The (110) surface plane of AuSb3Sn4 (#31) (12.0 Å slab) was studied in GGA-PBEsol, where its surface energy equals 0.39 J/m2.

The (001) surface plane of NiRhY4 (#15) (7.6 Å slab) was studied in HSE, where its density of states within about 0.2 eV of the Fermi level equals 0.787 states/eV per atom.

Tellurium-site sulfur in Sn3Te (#123) (1 out of 8) was studied in PET-MAD-S 1.6 (machine-learned potential), where its substitution energy equals -0.27 eV.

Within HSE, the (100) surface of NaAg2Cl3 (I4/mmm) (7.8 Å film) is found to have a surface energy of 0.27 J/m2.

The (10-10) surface plane of MgNSc2 (#194) (13.9 Å slab) was studied in LDA, where its density of states within about 0.2 eV of the Fermi level equals 0.949 states/eV per atom.

Within r²SCAN, the (100) surface of Li3ClI2 (Imm2) (8.6 Å film) is found to have a calculated smallest direct gap of 5.190 eV.

Within HSE, BiIn3Te4 (#139) is found to have a calculated band gap of 0.00 eV.

Zn substituting for Fe in Fe2Ni7 (P-62m) (1 in 6) was studied in GGA-PBEsol, where its density of states within about 0.4 eV of the Fermi level equals 1.121 states/eV per atom, its spin polarisation near the Fermi level equals -46.67 %, its net spin moment of the cell equals 24.94 μB and its largest spin moment on one atom equals 2.655 μB.

Within rMS-RPBEl, Mn3Se4Te2 (P3m1) is found to have a density of states within about 0.4 eV of the Fermi level of 0.353 states/eV per atom, a spin polarisation near the Fermi level of 68.14 % and a largest spin moment on one atom of 3.441 μB.

Within r²SCAN, Co3Ge2Si (#191) (remark: doubtful) is found to have a density of states within about 0.4 eV of the Fermi level of 0.478 states/eV per atom.

Within HSE, Bi3Cd2SbSr4 (#8) is found to have a volume of 35.2 Å³/atom.

Within HSE12s, the (100) surface of RbBaBr3 (Pmmn) (7.3 Å film) is found to have a calculated band gap of 4.91 eV.

A two-dimensional (2D) nanosheet of CdSe3Zn2 (#11) (2 layers thick) was studied in r2SCAN+D4, where its cleavage energy equals 0.30 J/m2.

Within HSE, the (100) surface plane of AgAuBr4Cl2Cs2 (#139) (15.1 Å slab) is found to have an ionization energy of 6.84 eV.

Within HSE, a neutral missing indium atom (site 2 of 3) in AsIn6P5 (#5) (36-atom host supercell, chemical potentials taken from the elemental phases) (remark: doubtful: it includes the strain energy of another functional's geometry) is found to have a formation energy of 5.29 eV.

Co3NiS6Se2 (#12) was studied in HSE (remark: doubtful: it includes the strain energy of another functional's geometry), where its energy of mixing from Co3NiSe8 and Co3NiS8 in the C2/m structure equals 4.890 meV/atom.

Within r2SCAN+SOC, the (110) surface plane of AuCuSn (#216) (6.4 Å slab) is found to have a surface energy of 0.85 J/m2.

Within HSE, a neutral Mo vacancy (site 1 of 5) in TaWMo14 (P4/mmm) (32-atom cell) is found to have a density of states within about 0.4 eV of the Fermi level of 0.468 states/eV per atom.

Within r²SCAN, Na9Li6Mg (R3m) (middle pair) (remark: doubtful: it includes the strain energy of another functional's geometry) is found to have an interaction energy of the pair (negative for attraction) of -0.301 eV.

Within SevenNet-l3i5 (machine-learned potential), a neutral missing cobalt atom in As2CaCo2 (#139) (25-atom host supercell, chemical potentials taken from the elemental phases) is found to have a formation energy of 0.26 eV.

Within HSE06+D3, Cl6InTl (#5) is found to have a calculated band gap of 3.79 eV.

Within HSE, the (010) surface of CuBiS2 (Fdd2) (9.7 Å film) (remark: doubtful: the cells may differ in a second way, such as a distortion that only some of them made, so their differences needn't come from the stated change) is found to have an electron affinity of 3.53 eV.

Within LDA, Hf2O (P42/mnm) is found to have a density of states within about 0.4 eV of the Fermi level of 0.483 states/eV per atom.

La2Co2BC3 (P1) was studied in GGA-PBEsol, where its formation energy equals -0.31 eV/atom.

The (001) surface of IrPTe (Pbca) (6.1 Å film) was studied in r2SCAN+SOC, where its electron affinity equals 4.21 eV.

A neutral Se vacancy (site 1 of 3) in a sheet of ZrSnSe4 (36-atom cell) was studied in LDA (remark: doubtful), where its work function equals 5.27 eV.

Within MACE-MPA-0 (machine-learned potential), Al3GaMg2O8 (#160) is found to have a volume of 9.9 Å³/atom.

Within r²SCAN, neutral indium on the phosphorus site (site 7 of 7) in Al3In5P7Sb (#6) (32-atom supercell) is found to have a calculated gap between filled and empty levels of 0.000 eV.

Within HSE, oxygen-site sulfur (next to 2 Ca and 2 Sn) in perovskite CaO3Sn (1 out of 24) is found to have a substitution energy of 3.71 eV.

Within GGA-PBEsol, Ag4CuSc (#160) (remark: doubtful: the cell and its end members may not have kept one structure) is found to have an energy of mixing from ScCu5 and ScAg5 in the F-43m structure of 1.298 meV/atom.

Within SevenNet-l3i5 (machine-learned potential), Al2SmZn2 (#139) (remark: not the ground state) is found to have a lowest optical phonon at the zone centre (negative if imaginary) of 85.76 cm⁻¹.

Within r²SCAN, Ge substituting for In in Sc3In2Al (P4/mmm) (1 in 8) is found to have a substitution energy of 0.05 eV.